Within DFT (PBEsol), Pd5Au2O8 [P41212] is found to have a shear modulus of elasticity of 32 GPa and an E of 88 GPa.
Cu1 In1 S4 Sn2 [P21/c] (nonmagnetic calculation) was studied in r2SCAN+rVV10, where its density equals 4.91 g/cm3 and its E_coh equals 3.79 eV per atom.